Formula & Space group & Case & Theory & Remark & Result \\
\hline
BaCaRh2Ge2 & P4mm & - & r2SCAN-L & - & average DOS within approximately ±0.4 eV of the Fermi level 0.514 states/eV per atom \\
NiF$_{5}$ (nickel fluoride) & C2/c & - & rev-vdW-DF2 & - & average DOS within approximately ±0.4 eV of the Fermi level 0.958 states/eV per atom; spin polarization near the Fermi level -45.05 %; maximum local spin moment 0.328 μB \\
Ti$_{3}$Nb$_{2}$Al$_{2}$C$_{3}$ (titanium niobium aluminum carbide) & R3m & neutral C vacancy defect (VC) (site 1 of 3), 40-atom cell & HSE06 & - & average DOS within approximately ±0.4 eV of the Fermi level 0.304 states/eV per atom \\
Hf$_{2}$Ge (hafnium germanide) & I4/mcm & - & PBEsol & doubtful & average DOS within approximately ±0.4 eV of the Fermi level 0.422 states/eV per atom \\
Hf$_{2}$Pt$_{8}$AlNi$_{5}$ intermetallic & C2/m & close pair & r2SCAN & - & average DOS within approximately ±0.4 eV of the Fermi level 0.685 states/eV per atom; spin polarization near the Fermi level -38.04 %; net spin magnetic moment per cell 7.82 μB; maximum local spin moment 0.951 μB \\
Ti$_{6}$CO$_{2}$ & P$\bar{3}$1m & - & r2SCAN+rVV10 & - & average DOS within approximately ±0.4 eV of the Fermi level 0.747 states/eV per atom \\
Pt7Ag4 & C2/m & - & r2SCAN & - & average DOS within approximately ±0.4 eV of the Fermi level 0.707 states/eV per atom \\
B2 RuAl & Pm-3m & Hf substituting for Al, 1 in 16 & AM05 & - & average DOS within approximately ±0.4 eV of the Fermi level 0.754 states/eV per atom \\
Co$_{2}$CuSi$_{2}$ (cobalt copper silicide) & P4/mbm & - & PBEsol & - & average DOS within approximately ±0.4 eV of the Fermi level 0.341 states/eV per atom \\
BaAu2AlSn & P4/nmm & neutral Sn-on-Au antisite (4-fold site), 30-atom cell & SOGGA & doubtful: a label or description may not fit the structure that was computed & average DOS within approximately ±0.4 eV of the Fermi level 0.460 states/eV per atom \\
LaPd$_{4}$B (lanthanum palladium boride) & P6/mmm & neutral Pd vacancy defect (VPd) (6-fold site), 36-atom cell & r2SCAN+SOC & - & average DOS within approximately ±0.4 eV of the Fermi level 0.385 states/eV per atom \\
Au$_{5}$Zn$_{2}$ intermetallic & C2/c & - & PBEsol & - & average DOS within approximately ±0.4 eV of the Fermi level 0.257 states/eV per atom \\
La$_{3}$TiAlS$_{7}$ (lanthanum titanium aluminum sulfide) & P6$_{3}$ & Si incorporated on the Al sublattice (SiAl), 1 in 4 & PBEsol & - & average DOS within approximately ±0.4 eV of the Fermi level 0.334 states/eV per atom; spin polarization near the Fermi level 12.97 %; net spin magnetic moment per cell 6.759 μB; maximum local spin moment 1.035 μB \\
Mn$_{3}$Rh$_{2}$Se$_{8}$ (manganese rhodium selenide) & C2/m & Ir incorporated on the Rh sublattice (IrRh), 1 in 4 & r2SCAN & not the ground state & average DOS within approximately ±0.4 eV of the Fermi level 0.271 states/eV per atom; spin polarization near the Fermi level 51.34 %; net spin magnetic moment per cell 22 μB; maximum local spin moment 4.472 μB \\
Zr$_{2}$PtNi$_{3}$Si$_{4}$ (zirconium platinum nickel silicide) & P$\bar{4}$m2 & neutral antisite Zr on the Si sublattice (ZrSi) (site 2 of 3), 40-atom cell & r2SCAN & - & average DOS within approximately ±0.4 eV of the Fermi level 0.468 states/eV per atom \\
Zr$_{5}$Ge$_{3}$ (zirconium germanide) & P6$_{3}$/mcm & Ti incorporated on the Zr sublattice (TiZr) (15-fold site), 1 in 20 & HSE06 & - & average DOS within approximately ±0.4 eV of the Fermi level 0.391 states/eV per atom \\